Computed values

| Crystal | Symmetry | Case | Method | Remark | Result |
|---|---|---|---|---|---|
| Al3PAs2 | P3m1 | +1% biaxial strain in the (0001) plane | SevenNet-l3i5 (machine-learned potential) | - | energy relative to the unstrained cell 2.116 meV/atom; mean in-plane stress, positive in tension 1.485 GPa |
| coloradoite (HgTe) | - | +1.5% shear strain between [110] and [001] | PBE | - | energy relative to the unstrained cell 0.449 meV/atom; shear stress 0.263 GPa |
| MgSeO4 | Cmcm, #63 | +1.5% biaxial strain in the (001) plane | PBEsol+D3(BJ) | - | energy relative to the unstrained cell 2.756 meV/atom; mean in-plane stress, positive in tension 2.430 GPa |
| Cs2IBr | Fm-3m, #225 | +1.6% biaxial strain in the (001) plane | PBEsol | - | energy relative to the unstrained cell 1.893 meV/atom; mean in-plane stress, positive in tension 0.463 GPa |
| ZrNb2MoN4 | P-3m1, #164 | +2% biaxial strain in the (11-20) plane, other dimensions held | PBEsol | doubtful | energy relative to the unstrained cell 19.68 meV/atom |
| NaBiCl4 | - | two-dimensional structure, +4% biaxial strain in its plane | MACE-MPA-0 (machine-learned potential) | - | energy relative to the unstrained cell 7.715 meV/atom; mean in-plane stress, positive in tension 0.571 N/m |
| Sn5Se2Te3 | R-3m, #166 | +2.4% uniaxial strain along [0001] | LDA | - | energy relative to the unstrained cell 1.925 meV/atom; uniaxial stress, positive in tension 0.934 GPa |
| Li2Ag3In3 | Cm, #8 | +3% biaxial strain in the (001) plane, other dimensions held | PBE+D3(BJ) | - | energy relative to the unstrained cell 13.90 meV/atom; mean in-plane stress, positive in tension 3.675 GPa |